DFT results

With PBEsol, we obtain for a boron-for-carbon substitution (BC) in NbMoCN (P3m1) (1 in 9) a mean density of states in a window of roughly ±0.4 eV centred on E_F of 0.338 states/eV per atom.
With PBEsol, we obtain for the (010) surface of NbMn (Cmmm) (13.4 Å film) a work function φ of 4.50 eV.
With optB86b-vdW, we obtain for TiTaCN (R3m) a mean density of states in a window of roughly ±0.2 eV centred on E_F of 0.331 states/eV per atom and a mean magnitude of the group velocity on the Fermi surface of 6.752 10⁵ m/s.
With HSE06, we obtain for ordered PbGe0.5Si0.5O4 (Pmmm) a calculated bandgap of 0.73 eV.
Calculations on the (010) Ba3Cd2As4 surface (C2/m) (4.7 Å film) with RPBE yield a calculated lowest direct bandgap of 0.670 eV.
Calculations on a (100) film of Mg3Zn2O5 (about 13 Å thick ({211} on the underlying cubic axes)) with PBEsol yield a unit-cell edge length a of 3.001 Å, a b-axis length of 7.335 Å, a mean NN distance of 2.007 Å and a thickness t measured between outermost atomic centres of 11.83 Å.
With r2SCAN, we obtain for the (11-20) ordered W0.5Mo0.5N surface (P3m1) (8.7 Å film) a calculated bandgap of 0.00 eV.
With PBE, we obtain for the neutral sulfur vacancy (VS) in tetragonal silicon(IV) sulfide (30-atom cell, Si-rich) an E_form of 1.17 eV.
In the lab, SiO2 (amorphous) shows an ionisation energy of 9.4 eV. Calculations on the (001) surface of moganite (SiO2) (C2/c) (10.3 Å film) with PBEsol yield an ionisation energy of 6.72 eV.
With r2SCAN+D3(BJ), we obtain for a sheet of TiOCl (Pmmn) (2 layers) a mean density of states in a window of roughly ±0.2 eV centred on E_F of 0.506 states/eV per atom.
Calculations on the (001) surface of MnP-type ZrTe (Pnma) (10.5 Å film) with PBE yield a mean NN distance of 2.880 Å, a film thickness (nucleus to nucleus) of 9.906 Å and a separation of the closest pair of atoms of 2.836 Å.
Calculations on HfCoNiSi2 (I-4m2) with PET-OMat-S (machine-learned potential) yield a lowest zone-centre optic mode frequency (negative when imaginary) of 135.3 cm⁻¹.
Calculations on ordered Ta0.5Nb0.5 (P4/nmm) with PET-OMat-S (machine-learned potential) yield a C11 of 224.0 GPa, a C12 of 154.6 GPa, a C13 of 154.7 GPa, a C33 of 225.1 GPa and a C44 of -8.87 GPa.
With SevenNet-l3i5+D3(BJ) (machine-learned potential), we obtain for the (10-10) surface of InGaS3 (R32) (5.5 Å film) a γ_surf of 0.30 J m-2.
With rev-vdW-DF2, we obtain for ordered Sn0.5Si0.5C (I-42d) an effective mass of electrons of 0.28 mₑ.
With PBE+D3, we obtain for Ba2OI2 (Ibam) (remark: doubtful) a harmonic mean of the directional hole effective masses of 1.808 mₑ.